Simulation summary

Within HSE12s, In$_{2}$B$_{5}$N$_{6}$P (R3m) (cell parameters taken from Ga$_{2}$B$_{5}$N$_{6}$P) is found to have a calculated band gap E$_{g}$ of 0.0 eV. Within HSE06, GaAlB$_{3}$N$_{5}$ (R3m) (10 GPa) is found to have a volume strain ε$_{V}$ of -3.284 %. Within HSE06, Cs$_{3}$Sc$_{2}$AlSb$_{3}$H$_{3}$ (R3) is found to have a V/N of 32 Å^3/atom. Within HSE06, tetragonal Pt$_{2}$Si (biaxial ε$_{∥}$ = -1.2%, (100) plane) is found to have a frequency of the lowest Γ-point optical mode (negative values denote imaginary frequencies) of 149.6 cm-1. Sn$_{2}$HfSiO$_{6}$ (R3) (-3% (0001) biaxial strain, out-of-plane dimension fixed) was studied in GW (G0W0 from HSE06), where its calculated band gap E$_{g}$ equals 3.1 eV. Rb$_{2}$PtC$_{2}$ (P$\bar{3}$m1) was studied in rMS-RPBEl, where its ΔH$_{f}$ equals -0.1 eV/atom. Mg$_{2}$CuInS$_{4}$ (I$\bar{4}$2m) was studied in PBEsol, where its compression modulus equals 66 GPa. Within PBEsol, ordered Hf$_{0.5}$Ti$_{0.5}$WSi$_{2}$ (Pm) is found to have a Debye temperature (elastic) of 441.0 K. LaInCu$_{2}$O$_{4}$ (P$\bar{3}$m1) was studied in AM05, where its V/N equals 16 Å^3/atom. Within PET-OMat-S (machine-learned potential), ordered Sr$_{0.5}$Ca$_{0.5}$PdSi (P4mm) is found to have a compression modulus of 50 GPa. Within PBEsol, NiAs-type ScTe (P6$_{3}$/mmc) (+1.5% uniaxial deformation along [11$\bar{2}$0]) is found to have a V/N of 25 Å^3/atom. Within r2SCAN, NiAuPb$_{2}$ (P$\bar{3}$m1) is found to have a lattice constant a of 4.361 Å, a length of lattice vector c of 5.307 Å, a density of 12.73 g/cc, a ⟨d$_{NN}$⟩ of 2.708 Å, a minimum first-shell coordination distance d$_{min}$ of Pb of 2.762 Å and a first-shell Pb bond distance (max.) of 2.940 Å. Within SOGGA11, ordered ZrNbAl$_{0.75}$Ga$_{0.25}$ (Amm2) is found to have a ΔH$_{f}$ of -0.4 eV/atom. MnFeB$_{2}$ (Amm2) (biaxial ε$_{∥}$ = +3%, (001) plane) was studied in HSE06, where its electronic DOS in a window of about ±0.2 eV centered on the Fermi energy equals 0.250 states/eV per atom, its spin polarisation in the vicinity of the Fermi level equals -11.95 %, its maximum local spin moment equals 3.204 μ_B, its strain energy per atom equals 20.87 meV per atom and its mean in-plane normal stress in the tension-positive convention equals 11.74 GPa. PtPdNi4 (F-43m) was studied in mBEEF (remark: doubtful: the cell isn't fully relaxed), where its V/N equals 12 Å^3/atom. ScZr2 (I4/mmm) was studied in MACE-MPA-0 (machine-learned potential), where its V/N equals 23 Å^3/atom.